Computed values

ZnAuF<sub>6</sub> (P2<sub>1</sub>/c) was studied in r2SCAN meta-GGA, where its calculated minimum vertical gap between the valence and conduction bands equals 0.81 eV and its calculated E<sub>gap</sub> with SO coupling equals 0.78 eV.